Within r2SCAN+rVV10, a surface O atom (bonded to 2 Ga, and to Mo of the adsorbate; 0.1 Å above the adsorbate-free surface's top heavy atom) beside the adsorbed product of the step MoO2Cl2 → MoO2Cl* + Cl* on bare β-Ga2O3(010) (coverage 0.73 per nm²) (remark: the surface is metastable, as it has a lower form; the product may have lower forms) is found to have a distance from O to its nearest bonded Ga neighbour of 1.90 Å, a longest O-Ga bond distance of 2.12 Å and an O–Mo(ads) bond length of 1.94 Å.
A surface O atom (bonded to 2 Ga, and to Ti of the adsorbate; 0.2 Å below the adsorbate-free surface's top heavy atom) beside intact adsorbed Ti(NMe2)4 on bare amorphous InGaZnO4 substrate (coverage 0.86 per nm²) was studied in r2SCAN+rVV10 (remark: one small patch, and a learned potential made the glass; at best metastable, as a reacted form is lower), where its distance from O to its nearest bonded Ga neighbour equals 1.84 Å, its longest O-Ga bond distance equals 2.09 Å and its O–Ti(ads) bond length equals 2.00 Å.